In experiments on BaTiO3 (P4mm), the band gap is 3.2 eV (undoped). We ran r2SCAN on BaTiO₃ in #38 ((001)-plane biaxial strain: -0.8%) and found that its calculated band gap is 2.62 eV. We ran PBEsol on alpha-cristobalite-like CO₂ ((001) in-plane biaxial strain of -3.6%, no out-of-plane cell relaxation) and found that its calculated band gap is 6.53 eV. When brannerite-type CdV₂O₆ ((010)-plane biaxial strain: +3%) is calculated with revPBE, the calculated band gap is 2.39 eV. When CuAu-ordered Ga₀.₅Al₀.₅As is calculated with LDA, the calculated band gap is 1.02 eV.